First-principles data

| crystal | space group | functional | electron band mass [mₑ] |
|---|---|---|---|
| CsSrCrF6 | Imma | r²SCAN+U | 2.40 |
| Fe2P2O7 | P-1 | r²SCAN+U | 22.00 |
| AgCuAl2O4 | P-6m2 | r2SCAN | 0.88 |
| CsMgNpTe3 | Cmcm | r²SCAN+rVV10 | 3.80 |
| orthorhombic SrPbO3 | Pnma | r2SCAN | 0.60 |
| Cs2NaSnOF5 | I4mm | r2SCAN | 0.58 |
| Ca2EuBi2 | P-3m1 | r²SCAN+rVV10 | 0.61 |
| NaN2HO6 | C2/c | r2SCAN | 17.00 |
| RbKSiSeS2 | C2/m | r²SCAN+rVV10 | 0.89 |
| AlMoO(PO4)2 | P4/ncc | r²SCAN+U | 6.20 |
| NaLi2AlF6 | R3 | r2SCAN | 0.64 |
| NaPb2MnF11 | C2/m | r²SCAN+U | 0.67 |